First-principles data

In2SeS in Pm, sheet, 2 layers
functional: rev-vdW-DF2
ionization potential: 6.05 eV

HfO2, (100) film, about 8 Å thick
functional: r²SCAN
ionization potential: 7.49 eV